DFT results

r2SCAN gives cesium calcium orthophosphate (CsCaPO4) (P21/m) an average Bader volume per Cs atom of 35.6 Å3, an average Bader volume per Ca atom of 12.2 Å3, an average Bader volume per P atom of 2.8 Å3 and an average Bader volume per O atom of 17.1 Å3.